Crystal & Case & Method & Largest chlorine–boron–oxygen bond angle [deg] \\
\hline
gaseous BCl3(OH2)⁺ & doublet, cation of: aquatrichloroboron & ωB97X-D3(BJ) & 110 \\